Calculated properties

At the r²SCAN level, Pr2AlNiO6 (R-3) shows a magnetic moment per atom of 0.50 μB/atom.